Task: estimate the r2SCAN+rVV10 result for bis(cyclopentadienyl)dihydridomolybdenum adsorbed on a full inhibitor layer of acetic acid (bound by AcOH + OH* → C2H3O2* + H2O; 5.4 per nm²), less one molecule per cell, on amorphous Al2O3 with 7.2 OH per nm² (1.11 nm² cell) (remark: not checked against measurements; one patch of a glass that a learned potential made; the reference layer relaxed to a lower form; the slab has a lower form).
Answer: adsorption energy for molecular (undissociated) adsorption, negative if favorable -0.79 eV

Q: What does rev-vdW-DF2//r2SCAN+rVV10 give for MoCl5 adsorbed on a full inhibitor layer of butanethiol (bound by BuSH + OH* → C4H9S* + H2O; 5.7 per nm²), less one molecule per cell, on w-CoO(0001) with a bridging OH density of 5.7 × 10¹⁴ cm⁻² (Co native oxide model) (1.40 nm² supercell) (remark: not checked against measurements; it binds more strongly between the inhibitors; its electronic state is in doubt; the adsorbed precursor has a lower state, perhaps behind a barrier; the adsorbed precursor is ionized, so this holds only at about one per cell; this method nearly closes the oxide's gap)?
A: The adsorption energy for molecular (undissociated) adsorption, negative if favorable is -0.96 eV.

Task: estimate the optB88-vdW//r2SCAN+rVV10 result for tricarbonyl(2,3-dimethylbutadiene)ruthenium adsorbed on a full inhibitor layer of bis(dimethylamino)dimethylsilane (bound by SiMe2(NMe2)2 → SiC4H12N* + C2H6N*; 1.1 per nm²), less one molecule per cell, on clean TiN(100) surface (1.78 nm² supercell) (remark: not checked against measurements).
Answer: adsorption energy for molecular (undissociated) adsorption, negative if favorable -1.50 eV

Q: What does ωB97M-V//r2SCAN+rVV10 give for bis(cyclopentadienyl)dimethylhafnium adsorbed on AlN(0001) surface terminated by NH2 on three quarters of the top Al and by NH3 on the remaining quarter (1.00 nm² supercell) (remark: not checked against measurements; the polar slab has an unscreened field)?
A: The adsorption energy for molecular (undissociated) adsorption, negative if favorable is -0.80 eV.

Task: estimate the ωB97M-V//r2SCAN+rVV10 result for HfCl4 adsorbed on a full inhibitor layer of ethanol (bound by EtOH + OH* → C2H5O* + H2O; 4.7 per nm²), less one molecule per cell, on amorphous Ta2O5 with 4.7 OH per nm² (1.27 nm² cell) (remark: not checked against measurements; one patch of a glass that a learned potential made; the slab has a lower form).
Answer: adsorption energy for molecular (undissociated) adsorption, negative if favorable -1.56 eV

Task: estimate the rev-vdW-DF2//r2SCAN+rVV10 result for MoO2Br2 adsorbed on a full inhibitor layer of acetylacetone (enol) (bound by Hacac → C5H7O2* + ½ H2; 3.3 per nm²), less one molecule per cell, on bare Mo(110) slab (1.54 nm² supercell) (remark: not checked against measurements).
Answer: adsorption energy for molecular (undissociated) adsorption, negative if favorable -4.04 eV

Q: What does ωB97M-V//r2SCAN+rVV10 give for tricarbonyl(trimethylenemethane)ruthenium adsorbed on a full inhibitor layer of butanethiol (bound by BuSH + OH* → C4H9S* + H2O; 2.7 per nm²), less one molecule per cell, on amorphous TiO2 with 4.1 OH per nm² (1.46 nm² cell) (remark: not checked against measurements; one patch of a glass that a learned potential made)?
A: The adsorption energy for molecular (undissociated) adsorption, negative if favorable is -0.68 eV.

Task: estimate the optB88-vdW//r2SCAN+rVV10 result for MoOCl4 adsorbed on bare Cu(100) slab (1.01 nm² supercell) (remark: not checked against measurements; a structure isn't fully relaxed).
Answer: adsorption energy for molecular (undissociated) adsorption, negative if favorable -2.90 eV

Task: estimate the optB88-vdW//r2SCAN+rVV10 result for tricarbonyl(trimethylenemethane)ruthenium adsorbed on amorphous HfO2 with 6.7 OH per 100 Å² of surface (1.19 nm² supercell) (remark: not checked against measurements; one patch of a glass that a learned potential made).
Answer: adsorption energy for molecular (undissociated) adsorption, negative if favorable -0.95 eV

Task: estimate the optB88-vdW//r2SCAN+rVV10 result for MoCl5 adsorbed on a full inhibitor layer of acetic acid (bound by AcOH → C2H3O2* + ½ H2; 7.2 per nm²), less one molecule per cell, on bare Pt(111) slab (1.67 nm² supercell) (remark: not checked against measurements; the adsorbed precursor is ionized, so this holds only at about one per cell).
Answer: adsorption energy for molecular (undissociated) adsorption, negative if favorable -1.46 eV

Q: What does HSE06-D3(BJ)//r2SCAN+rVV10 give for tetrakis(dimethylamido)hafnium adsorbed on a full inhibitor layer of butanethiol (bound by BuSH + OH* → C4H9S* + H2O; 3.0 per nm²), less one molecule per cell, on hydroxylated ZrO2(-111) in the monoclinic phase, with 4.5 bridging OH/nm² (1.33 nm² supercell) (remark: not checked against measurements)?
A: The adsorption energy for molecular (undissociated) adsorption, negative if favorable is -1.62 eV.

Q: What does r2SCAN+rVV10 give for (1-ethyl-1,4-cyclohexadiene)(ethylbenzene)ruthenium adsorbed on a full inhibitor layer of trimethoxy(propyl)silane (bound by Si(nPr)(OMe)3 → SiC6H15O3* + ½ H2; 1.9 per nm²), less one molecule per cell, on bare Ru(0001) slab (1.57 nm² supercell) (remark: not checked against measurements)?
A: The adsorption energy for molecular (undissociated) adsorption, negative if favorable is -1.82 eV.